Calculated properties

At the PET-OMat-S (machine-learned potential) level, W on the Nb site (3-fold site) in NbTa2N3 (P3) (1 out of 6) shows a ΔE_sub of 1.12 eV.
At the r²SCAN+D3(BJ)-ATM+SOC level, P substituting for S (next to 3 Sb) in SbNbS4 (P-6m2) (1 in 16) (remark: doubtful: it includes the strain energy of another functional's geometry) shows a ΔE_sub of 0.83 eV.
According to MACE-MPA-0 (machine-learned potential), Fe on the Sc site in Al2ScN3 (P6_3mc) (1 out of 6) has a ΔE_sub of 3.66 eV.
At the WC level, S on the Br site in matlockite-type PbFBr (1 out of 8) (remark: doubtful: it includes the strain energy of another functional's geometry) shows a ΔE_sub of 2.48 eV.
At the PBEsol level, Cd substituting for Sc in a sheet of ScBiSb2Se6 (1 in 4) shows a ΔE_sub of 3.62 eV.
According to LDA, Fe on the Mo site (site 2 of 2) in Mo2WS6 (Cm) (1 out of 6) (remark: doubtful: it includes the strain energy of another functional's geometry) has a ΔE_sub of 3.10 eV.
At the PBE+D3(BJ) level, Si on a lattice site in black arsenic (1 out of 24) shows a ΔE_sub of 0.62 eV.
According to LDA, C on the N site in cubic zirconium(III) nitride (1 out of 16) (remark: doubtful: it includes the strain energy of another functional's geometry) has a ΔE_sub of 2.31 eV.